Calculations on an O atom (bonded to 1 In and 2 Ga at 1.86 to 2.22 Å) in a-InGaZnO4 (cooling rate 270 K/ps) (defect-free, quenched sample 4) with DFT (r2SCAN) (remark: such values missed their lab check; a learned potential made the glass) yield a quadrupole coupling C_Q of ¹⁷O of 5.22 MHz and a field-gradient asymmetry η of 0.78.